thermal ALD of WSi2 on the Si-terminated (112) face of WSi2 in its tetragonal structure (W(CH3)6 pulse then SiH2I2 pulse), doses: 10 Pa for 2 s then 100 Pa for 10 s, with 5 s purges / a mean-field microkinetic model on optB88-vdW//rev-vdW-DF2 (worse than guessing on published processes) (remark: this model missed its lab check; growth from the precursor alone may be false; the model has no sink for the precursor's carbon, so any that stays limits growth; some by-products' volatility is assumed; saturation is unsure, as dense layers rebuild the surface; no growth of WSi2, with solid C favoured; that may be false, as this functional puts deposition too far uphill; the precursor alone deposits more if its residues can form a compound; not yet steady) / net GPC (Si, 300 °C) 0.14 atoms/nm² / net GPC (W, 300 °C) 0.094 atoms/nm²
thermal ALD of TiSi2 on Si-terminated C54 TiSi2(111) using Ti(C6H6)2 followed by SiH2I2, doses: 10 Pa for 2 s then 100 Pa for 10 s, with 5 s purges / a mean-field microkinetic model on rev-vdW-DF2 (worse than guessing on published processes) (remark: this model missed its lab check; the model has no sink for the precursor's carbon, so any that stays limits growth; saturation is unsure, as dense layers rebuild the surface; no growth of TiSi2, with solid SiC favoured; that may be false, as this functional puts deposition too far uphill; not yet steady) / net GPC (Si, 200 °C) 0.018 atoms/nm² / net GPC (Ti, 200 °C) 0.0088 atoms/nm²
thermal ALD of TaSi2 on Si-terminated TaSi2(10-12) from Ta(CH3O)5, then Si3H8, doses: 10 Pa for 2 s then 100 Pa for 10 s, with 5 s purges / a mean-field microkinetic model on RPBE//rev-vdW-DF2 (worse than guessing on published processes) (remark: this model missed its lab check; growth from the precursor alone may be false; the model has no sink for the precursor's carbon, so any that stays limits growth; saturation is unsure, as dense layers rebuild the surface; no growth of TaSi2; that may be false, as this functional puts deposition too far uphill) / net GPC (Si, 400 °C) 0.00 atoms/nm² / net GPC (Ta, 400 °C) 0.00 atoms/nm²